DFT results

According to PBEsol, NaZnP (space group P4/nmm, tetragonal) (-1.5% [001] uniaxial strain) has a lowest zone-center optical phonon frequency (negative if imaginary) of 108.3 cm^-1.
At the PBE+U level, Gd₂CoC₄ (space group Ibam, orthorhombic) shows an average volume per atom of 13.5 Å^3/atom.
According to PBE, Au₂ScGaSe₄ (space group P3̄m1, trigonal) has a bulk elastic modulus of 51 GPa.
According to r2SCAN, CaSrSn2O6 (space group P4/mmm) has a formation enthalpy of -2.39 eV/atom.